Computed values

At the HSE03+SOC level, Al2Ga2N3P [Cm] shows a volume of 13.0 Å³ per atom.
According to r2SCAN+D3(BJ), 3R-TaS2 [R3m] (+2% biaxial strain in the (0001) plane) has a density of states within about 0.2 eV of the Fermi level of 0.806 states/eV per atom, a mean Fermi velocity of 2.480 10⁵ m/s, an energy relative to the unstrained cell of 13.13 meV/atom and a mean in-plane stress, positive in tension of 5.227 GPa.
According to Stillinger-Weber (force field), Hg7S2Se3Te2 [R3m] has a lowest optical phonon at the zone centre (negative if imaginary) of 18.53 cm⁻¹.
At the MACE-MPA-0 (machine-learned potential) level, ScYRb2S4 [P2/m] shows a bulk modulus of 42 GPa.
At the DFT (r2SCAN) level, MnTi2B6 [R-3m] shows a net moment of 0.34 μB per atom.
According to GFN1-xTB (tight binding), cooperite (PtS) (-1.5% [100] uniaxial strain) has a lowest optical phonon at the zone centre (negative if imaginary) of 75.43 cm⁻¹.
At the hybrid DFT (HSE06) level, GaAl5P6 [C222] shows a computed band gap of 2.30 eV.
At the DFT (r2SCAN) level, IrTa8 [I4/mmm] (fixed V8Ir cell) shows a lowest optical phonon at the zone centre (negative if imaginary) of 136.1 cm⁻¹.
At the DFT (LDA) level, NaAsS2 [Cc] (remark: doubtful) shows a hole mass (harmonic mean over directions) of 0.656 m_e.
At the PET-OMat-S (machine-learned potential) level, SrMgAu2Si2 [P-3m1] shows an elastic constant C44 of 25.50 GPa, a Poisson's ratio (Hill average) of 0.300, a longitudinal speed of sound in a polycrystal of 3.888 km/s, a transverse speed of sound in a polycrystal of 2.079 km/s and an elastic Debye temperature of 252.0 K.
According to hybrid DFT (HSE06), Zn2CaSr2P4 [C2/m] has a volume of 22.1 Å³ per atom.
According to rVV10, In4SnTe7 [P-3m1] has a lowest optical phonon at the zone centre (negative if imaginary) of -25.54 cm⁻¹.
According to hybrid DFT (HSE06), SnInAs [F-43m] has a lowest optical phonon at the zone centre (negative if imaginary) of 31.84 cm⁻¹.
According to DFT (r2SCAN), HgMg3Se4 [Amm2] has a volume of 27.1 Å³ per atom.
According to DFT (PBEsol), SnIrHfLi [F-43m] has a static permittivity of 26.2.
At the hybrid DFT (HSE06) level, ScCeSi [I4/mmm] (-3% equibiaxial strain in (001)) (remark: doubtful) shows an energy relative to the unstrained cell of 23.42 meV/atom and a mean in-plane stress, positive in tension of -5.140 GPa.
At the hybrid DFT (HSE06) level, TaIrSi [F-43m] shows a computed band gap of 1.50 eV.
According to r2SCAN+rVV10, TaGeSb [P4/nmm] has a volume of 19.0 Å³ per atom.
At the SevenNet-l3i5 (machine-learned potential) level, Cr3Ta4 [P6/mmm] shows a lowest optical phonon at the zone centre (negative if imaginary) of 76.60 cm⁻¹.
At the DFT (LDA) level, Zn3CdS2Se2 [Amm2] shows a mean electron mass of 0.11 electron masses.
At the DFT (PBEsol) level, CdZnHf10 [I4/mmm] shows a density of states within about 0.4 eV of the Fermi level of 1.104 states/eV per atom, a shear modulus (Hill average) of 45.16 GPa, a Young's modulus (Hill average) of 118.9 GPa, a highest zone-centre vibration of the computed cell of 155.3 cm⁻¹, an energy of mixing from Hf5Zn and Hf5Cd in the P4/mmm structure of 14.45 meV/atom and a Poisson's ratio (Hill average) of 0.316.
In experiments on unstrained VScO4 (I41/amd), the density is 3600 kg/m³. At the DFT (r2SCAN) level, scheelite VScO4 (-1% equibiaxial strain in (110)) shows a lattice constant c of 10.51 Å, a density of 4.284 g/cm³, a mean distance to the nearest neighbour of 1.803 Å, a shortest distance from V to its first shell of neighbours of 1.717 Å, a longest distance from V to its first shell of neighbours of 1.737 Å and a strain normal to the (110) plane of 1.234 %.
According to DFT (PBEsol), Ga2Cu2ScCa [P-3m1] has a density of states within about 0.2 eV of the Fermi level of 0.462 states/eV per atom, a shear modulus (Hill average) of 47.30 GPa, a Young's modulus (Hill average) of 116.5 GPa, an elastic constant C11 of 182.9 GPa, an elastic constant C12 of 55.86 GPa and an elastic constant C13 of 25.38 GPa.
According to PET-OMat-S (machine-learned potential), Ba2PbSnSe3S [Pm] (+2% uniaxial strain along [001], other dimensions held) (remark: without LO-TO splitting) has a top optical phonon of 182 cm⁻¹.